Simulation summary

At the hybrid DFT (HSE06) level, Hf incorporated on the La sublattice complexed with a La vacancy in A-La<sub>2</sub>O<sub>3</sub> (charge +1, spin 1/2, about C1 symmetry, nucleus: O with 1 O at 1.33 Å and 5 La at 2.75 to 2.95 Å, 1.33 Å from the atom with the most spin) (remark: a lower, rearranged state exists; the sign means little, as η is near 1) shows a quadrupolar coupling constant χ of oxygen-17 of -13.7 MHz and an asymmetry parameter η of 0.99.
According to r²SCAN+rVV10, the reaction Al-O + H2S → Al-SH + H-O of one molecule with one Al-O bond in glassy LaAlO<sub>3</sub> (at one 1.73 Å bond picked for a low transition state, with the attacked Al bonded to 4 O, and the leaving O to 2 Al and 1 La at angles of 114° and 138° to the bond, before the molecule comes) (remark: a learned potential made the glass) has a Bader charge on Al at the site of attack of 2.48 e and a Bader effective charge of the departing O atom of -1.62 e.
At the PW6B95-D3(BJ)//ωB97X-D3(BJ) level, the gas-phase addition MoO2Br2 + SiH3N(CH3)2 → MoO(N(CH3)2)(SiH3O)Br2 (remark: not checked against measurements) shows a Δ‡H at 298 K (singlet PES, referenced to separated reactants) of 8.4 kJ mol⁻¹.
According to PBEsol on HSE06 geometries, Ag incorporated on the Al sublattice in α-Al<sub>2</sub>O<sub>3</sub> [R-3c] (charge +1, spin 1/2, about C1 symmetry, nucleus: O with 3 Al at 1.91 to 2.06 Å and 1 Ag at 2.00 Å, 2.0 Å from the atom with the most spin) has a ¹⁷O A<sub>iso</sub> of -11.1 MHz, an anisotropic ¹⁷O hyperfine coupling constant b (A∥ = a + 2b) of -6.02 MHz, a quadrupolar coupling constant χ of oxygen-17 of -6.36 MHz and a ∫(ρ↑ − ρ↓) dV over the atom's Voronoi cell of 0.032 electrons.
According to PBEsol on rescaled r²SCAN geometries, a free-standing 1.32 nm thick (101) film of Pt2Si [I4/mmm] (12 atomic layers, both faces Pt-terminated and cut 0.82 Å above the next Si layer) has a g(E<sub>F</sub>), electronic density of states per atom at the Fermi level of 0.342 states/(eV atom).
At the r²SCAN+rVV10 level, a 2-atom Bi cluster on monolayer MoSe2 (lowest flat-lying form) shows a minimum Bi-Bi interatomic distance in the cluster of 2.68 Å, a shortest adsorbate–Se(surface) distance of 3.56 Å, a Q<sub>Bader</sub> of the cluster of 0.11 e, a cluster-projected net spin moment, Hirshfeld scheme of 0.1 μ_B and a cluster–support adhesion energy, E<sub>adh</sub> (gas-phase cluster fixed in the adsorbed geometry as reference, positive for binding) of 0.43 eV.
At the LC-ωPBE-D3(BJ)/SMD//B3LYP-D4 level, In-O bond breaking in In(OH)<sub>2</sub>(H<sub>2</sub>O)-OGa(OH)<sub>2</sub>(H<sub>2</sub>O) by aqueous HCl, as a cluster model of an oxide of In, Ga, Zn or Sn (IGZO, ITO and the like) (1 M pre-complexed etchant, +3 explicit H2O, new metal-ligand bond forms first) (remark: this method missed its lab check; includes the metal's uptake of water; the metal may hold too few waters; forms with a further bridge, which can be much lower, were left out) shows a Gibbs free energy of the first transition state (In-Cl bond formation) relative to the separated reactants at 25 °C of -61.5 kJ mol⁻¹ and a relative free energy of the product complex (PC) at 25 °C, with the sum of the isolated reactants set to zero of -87.3 kJ mol⁻¹.
According to RPBE at r²SCAN's lattice, S incorporated on the N sublattice complexed with a Ga vacancy in wurtzite GaN [P6<sub>3</sub>mc] (charge -2, Cs symmetry, local vibrational mode: the highest of 4, mainly a stretch of Ga-S, in a phonon gap) (remark: its lab check passed, but had no case like this) has a harmonic wavenumber ν̃ of 397 cm⁻¹.
At the r²SCAN+rVV10 level, scandium-doped HfO<sub>2</sub> in the polar Pca2_1 phase, Sc on 12.5% of cation sites with compensating V_O on 3.12% of O sites ((111) film, -2% biaxial strain, Hf<sub>28</sub>Sc<sub>4</sub>O<sub>62</sub> SQS cell, homogeneous polarization switching via Pbcm with O crossing the cation planes) (remark: this method missed its lab check; includes an atom's hop to another site; real films switch at far lower fields) shows an ideal coercive field from the steepest point of the switching energy profile, forward of 20.8 MV/cm and an ideal coercive field from the steepest point of the switching energy profile, backward of 22.0 MV/cm.
According to r²SCAN+rVV10//rev-vdW-DF2, the reaction SiHCl3* → SiHCl2* + Cl* on Si-terminated PtSi(011) (axes b < a < c) precovered with 3.8 CH3 per nm² (surface cell area 1.58 nm²) (remark: the same calculation in rev-vdW-DF2 missed its lab check on clean surfaces' barriers; the saddle is mainly another motion than the bond's breaking; the clean surface's value is doubtful; it binds differently on the clean surface) has a change in apparent activation energy relative to the clean surface, both measured from the gas phase of -0.09 eV.
According to HSE06 on r²SCAN geometries, substitutionally In-doped MgZnO<sub>2</sub> (Pmc21, 6.25% of Zn sites, 1.3×10²¹ cm⁻³) (atomically ordered alloy, neutral dopants on a regular lattice, r2SCAN cell of the dopant-free crystal, SOC off) (remark: this method missed its lab check) has a computed Δ(E<sub>C</sub> − E<sub>V</sub>) of the pristine host with the same density n of jellium-compensated electrons of -0.164 eV, an optical bandgap increase of the undoped host with as many excess electrons in a homogeneous neutralizing background of 0.994 eV, an electron optical mass in the jellium-doped pure host at equal carrier density of 0.473 m0 and an unscreened free-carrier plasma energy of the undoped crystal with as many electrons and a uniform neutralising background of 1.96 eV.
According to hybrid DFT (HSE06), a V_N–F complex near the pseudomorphic Al<sub>0.25</sub>Ga<sub>0.75</sub>N/GaN(0001) interface (1.6 Å into the Al0.25Ga0.75N from interface 2, the N face, (000-1), of GaN against Al0.25Ga0.75N) (remark: one site in one model; not checked against measurements) has a binding energy (positive if bound) relative to interstitial F 4.5 Å into the Al0.25Ga0.75N (Fermi level at the VBM of GaN) of 7.11 eV, a binding energy (positive if bound) relative to interstitial F 4.5 Å into the Al0.25Ga0.75N (Fermi level at mid-gap of GaN) of 4.79 eV and a binding energy (positive if bound) relative to interstitial F 4.5 Å into the Al0.25Ga0.75N (Fermi level at the CBM of GaN) of 2.82 eV.
According to optB88-vdW//rev-vdW-DF2, iodine-assisted abstraction BH<sub>3</sub>* + I* → BH<sub>2</sub>* + HI* on Mo(321) precovered with 6.3 I per nm² (surface cell area 1.11 nm²) (remark: the same calculation in rev-vdW-DF2 missed its lab check on clean surfaces' barriers; an adsorbed state may be short-lived; the barrier may be too high, as the path starts above the reactants' lowest state; the layer rearranges into a higher form than its reference, and a lower one may exist) has a reverse activation barrier from the separately adsorbed products of 0.93 eV.
According to DFT (r2SCAN), Al-site Zn at the 90° As-core Shockley partial in cubic AlAs [F-43m] (Burgers vector 1/6⟨112⟩, line along ⟨110⟩, glide plane (111), core structure: glide set, with the double-period reconstruction, one defect per 16.1 Å of line) (remark: this method missed its lab check in Si; includes the potential of a charged line, which depends on the cell) has a binding energy to the dislocation in charge state -1 (positive = attractive) of 0.66 eV.
According to r²SCAN-D4//ωB97X-D3(BJ), Al(CH<sub>3</sub>CH(CH<sub>3</sub>)O)(CH<sub>3</sub>)(OH)(g) + H<sub>2</sub>O(g) → Al(CH<sub>3</sub>CH(CH<sub>3</sub>)O)(OH)<sub>2</sub>(g) + CH<sub>4</sub>(g) (remark: the same calculation in ωB97M-V missed its lab check on activation energies) has a Δ‡H at 298 K (singlet PES, referenced to separated reactants) of -22.6 kJ mol⁻¹.
At the hybrid DFT (HSE06) level, interstitial H near the a-HfO<sub>2</sub>/a-SiO<sub>2</sub> interface (site in a-SiO<sub>2</sub> at 3.4 Å from interface no. 1, bound to 1 O in the +1 state and to 1 Si in the -1 state, Fermi energy at the a-HfO<sub>2</sub> valence band edge, vs. H<sub>2</sub> molecules) (remark: one site in one model; not checked against measurements) shows a formation energy (q = +1) of -2.52 eV, a formation energy (q = 0) of 2.78 eV and a formation energy (q = -1) of 4.83 eV.
According to r²SCAN on r²SCAN+rVV10 geometries, an unsupported (100) nanosheet comprising 6 cationic layers of c-ZrO<sub>2</sub> (Fm-3m) (H<sub>2</sub>O uptake: 2 per 26 Å² per face) (remark: not checked against measurements; the film left that phase as it relaxed, and what it became depends on the search) has a slab energy in excess of the bulk crystal and free H<sub>2</sub>O at 0 K, divided by the total area of both surfaces of -0.482 J/m² and an energy with respect to the bulk monoclinic (P21/c) phase and isolated H<sub>2</sub>O at 0 K of 38.2 meV per cation.
At the rev-vdW-DF2 level, the surface reaction C2(ad) → 2 C(ad) on the (Al,Ru)-terminated RuAl(110) slab shows a stretched C–C distance of the dissociating bond in the transition state of 1.94 Å, a ν‡ (magnitude of the imaginary frequency, fixed slab) of 301 cm⁻¹, a net adsorbate charge at the transition state from Bader analysis of -2.16 e and a ZPE correction to the forward barrier of -0.05 eV.
According to RPBE//rev-vdW-DF2, Zr(N(CH3)2)3 adsorbed on Al-terminated D023-ZrAl3(110) (remark: the same calculation in rev-vdW-DF2 missed its lab check) has a formation energy (reference phases: Zr(s), CH<sub>4</sub>(g), NH<sub>3</sub>(g), H<sub>2</sub>(g)) of 4.87 eV.
At the r²SCAN+rVV10 level, non-polar orthorhombic (Pbcn) HfO2 with Ti on 6.25% of the cation sites (clamped to the polar phase's (001) plane at 0% biaxial strain, in its own lowest orientation, one quasi-random Hf30Ti2O64 cell) shows an average volume per cation of 36.52 Å³ and a mean of the two in-plane normal stresses (positive in tension) of 5.5 GPa.
According to LAK with a full core hole on r²SCAN geometries, an O atom (neighbours Ga at 1.85 Å (which has 4 O), Ga at 1.90 Å (3 O), In at 2.16 Å (5 O); 2.93 Å from the defect) at an O vacancy (charge 0; the missing O was bonded to 1 In, 1 Ga and 1 Zn; nearest metals Ga at 1.6 Å, Zn at 1.6 Å, In at 1.9 Å, Ga at 3.5 Å and Ga at 3.6 Å) in melt-quenched amorphous InGaZnO<sub>4</sub> (quench rate 3 K/ps) (remark: such values missed their lab check; a learned potential made the glass) has a shift in the O K-edge absorption threshold with respect to the same atom without the defect of -0.45 eV and a shift in the center of gravity of the O K-edge absorption relative to the same atom without the defect of 0.14 eV.
According to LDA + Landauer transport, Co substituting for Ni at the Σ9 (221)[1-10] symmetric tilt grain boundary in CsCl-type NiAl (4.06 solute atoms per nm²) (remark: the same calculation in r2SCAN missed its lab check on pure metals' clean boundaries; a lower structure may exist; the solute hardly binds there; the solute's site lies off the boundary plane; what a magnetic solute adds depends strongly on the functional; the functionals differ on the solute's moment; may not be converged; its magnetic state is unsure) has an AR_↑ of 2.10 fΩ m² and an AR_↓ of 2.10 fΩ m².
At the rev-vdW-DF2//r²SCAN+rVV10 level, the reaction F* + H* → HF(g) (recombinative desorption) at two neighbouring top atoms (Si-F and Si-H) on otherwise hydrogen-terminated 4H-SiC(0001) surface (0.98 nm² supercell) (remark: not checked against measurements) shows an energy of the separated products relative to the initial state of 4.42 eV.
At the DFT (PBEsol) level, the band of the antisymmetric Si-O stretch of O bonded to two Si (one mode per cell) at the reacting site before the step O-SiMe3* + AlCl3 → O-AlCl2* + SiMe3Cl (earlier: SiMe3(NMe2) binds at O-H and loses NMe2 as HNMe2) on hydroxylated α-cristobalite SiO<sub>2</sub>(101) (single silanols, 4.9 OH/nm²) (cell area 1.6 nm²) (remark: not checked against measurements) shows an infrared intensity I<sub>⊥</sub> (per cell, field perpendicular to the surface plane) of 400 km/mol.